Calculated properties

r2SCAN+SOC run on SrAuP (100) (Immm), 8.6 Å slab finished: ionisation energy = 3.64 eV
optPBE-vdW run on Rb₂ZrCl₄Br₂ (010) (C2/m), 10.9 Å slab finished: ionisation energy = 7.09 eV
HSE run on KHg₂AlS₄ (100) (I222), 12.8 Å slab finished: ionisation energy = 6.67 eV
HSE run on MgLaCuP₂ (112̄0) (P3m1), 4.1 Å slab finished: ionisation energy = 4.16 eV
r2SCAN+rVV10 run on CoPbO6At (P312), (11-20) surface, 5.2 Å film finished: ionisation energy = 5.88 eV
r²SCAN run on Rb₂CuAuCl₂Br₄ (100) (I4/mmm), 14.8 Å slab finished: ionisation energy = 6.12 eV
v2-sregTM run on CaAg4P2 (P42/mnm), (001) surface, 4.1 Å film finished: ionisation energy = 4.60 eV
LAK run on Ge₂O₃, neutral V_Ge (3-fold site) in a sheet, periodic cell with 30 atoms finished: ionisation energy = 6.48 eV